| Formula | Functional | Remark | Substitution energy of In for Ti (In referenced to gas-phase InH₃ minus 3/2 H₂, Ti to solid Ti) [eV] |
|---|---|---|---|
| In_Ti defect 4.0 Å beneath the Al-terminated (110) surface of Al₃Ti | BEEF-vdW on rescaled rev-vdW-DF2 geometries | the same calculation in rev-vdW-DF2 missed its lab check on pure metals | 0.32 |